First-principles data

According to r2SCAN+rVV10, a surface O atom (bonded to Si, and to Mg of the adsorbate; 0.3 Å below the adsorbate-free surface's top heavy atom) beside the adsorbed product of the step O-Mg(C5H5)* + H2O → O-Mg(OH)* + CpH (earlier: MgCp2 binds at O-H and loses Cp as CpH) on (101)-oriented α-cristobalite SiO2 with a single-silanol surface concentration of 4.9 × 10¹⁴ cm⁻² (at a coverage of 0.61/nm²) (remark: the product may have lower forms) has a bond length d(O-Si) of 1.57 Å and a d(O–Mg_ads) of 1.85 Å.